DFT results

* strontium gold bismuth antimonide (Sr₄Au₄BiSb) (#83): DFT-LDA DOS within ~0.4 eV of E_F 0.491 states/eV per atom, ΔE_mix vs. P4/mbm Sr₂Au₂Bi and P4/mbm Sr₂Au₂Sb 2.635 meV/atom
* BaSrCrNbO₆ (#216): r2SCAN meta-GGA (remark: not the ground state) modulus of rigidity (Hill average) 111.7 GPa, Hill-averaged Young's modulus 277.0 GPa, largest on-site spin moment 2.767 Bohr magnetons, isotropic Poisson ratio (VRH) 0.240, longitudinal wave velocity of the polycrystalline aggregate 7.323 km s⁻¹, v_t (polycrystal) 4.282 km s⁻¹
* Ba₂MgSeO₆ (#225): SOGGA (remark: doubtful: it includes the strain energy of another functional's geometry) formation energy from the elements -2.16 eV atom⁻¹
* Fe-Ir compound FeIr₃ (#123): GGA-PBEsol DOS within ~0.4 eV of E_F 1.086 states/eV per atom, largest on-site spin moment 2.262 Bohr magnetons